Calculations on the band of the rock of CH2 bonded to C and Zn (mixed with the rock of CH3 bonded to C; one mode per cell) at the reacting site after the step Hf-O-H* + ZnEt2 → Hf-O-ZnEt* + C2H6 (earlier: HfCl4 binds at O-H and loses Cl as HCl, then H2O replaces the grafted group's Cl with OH, releasing HCl (three times)) on Q³ α-cristobalite SiO2(101) surface (4.9 SiOH nm⁻²) (simulation cell of 1.6 nm²) with r2SCAN+rVV10 (remark: not checked against measurements; the product may have lower forms) yield an IR intensity per cell with the field normal to the surface of 7.6 km/mol.